First-principles data

Calculations on Li$_{4}$Ba$_{3}$Bi$_{2}$As$_{2}$ in Immm, No. 71 with r2SCAN+rVV10 yield a formation energy per atom of -1.0 eV/atom. With r2SCAN, we obtain for CaO$_{3}$(BrO$_{3}$) in Cc, No. 9 a formation energy per atom of -0.7 eV/atom. With r2SCAN, we obtain for GaMo4S8 in F-43m a formation energy per atom of -0.9 eV/atom. With PBE+D3, we obtain for C$_{7}$H$_{5}$N$_{3}$S$_{2}$ in P1, No. 1 a formation energy per atom of 0.2 eV/atom. With r2SCAN, we obtain for C$_{7}$N in R$\bar{3}$m, No. 166 a formation energy per atom of 0.1 eV/atom. Calculations on RbBaAuC$_{4}$ in R3m, No. 160 with r2SCAN yield a formation energy per atom of 0.2 eV/atom. With r2SCAN, we obtain for Zr2Bi in I4/mmm a formation energy per atom of -0.4 eV/atom. Calculations on NaPtSb in P4/nmm, No. 129 (no spin) with r2SCAN yield a formation energy per atom of -0.5 eV/atom. With r2SCANh, we obtain for Mg$_{4}$N$_{2}$Se in R$\bar{3}$m, No. 166 a formation energy per atom of -0.9 eV/atom. Calculations on AgBeAlTe$_{3}$ in P2$_{1}$, No. 4 with HSE06 yield a formation energy per atom of -0.5 eV/atom. Calculations on V$_{2}$SI$_{2}$ in I4mm, No. 107 with r2SCAN+rVV10 yield a formation energy per atom of -0.8 eV/atom. With r2SCAN, we obtain for magnesium nickel hydride in Fd$\bar{3}$m, No. 227 (no spin) a formation energy per atom of 0.1 eV/atom. With HSE06, we obtain for SrCaAg$_{2}$P$_{2}$ in P6$_{3}$/mmc, No. 194 a formation energy per atom of -0.8 eV/atom. With r2SCAN, we obtain for Ti$_{2}$CuC in P6$_{3}$/mmc, No. 194 a formation energy per atom of -0.5 eV/atom. Calculations on PbThF$_{6}$ in C2, No. 5 with r2SCAN+rVV10 yield a formation energy per atom of -3.8 eV/atom. With r2SCAN, we obtain for HgPb$_{5}$ in P$\bar{6}$2m, No. 189 a formation energy per atom of 0.0 eV/atom.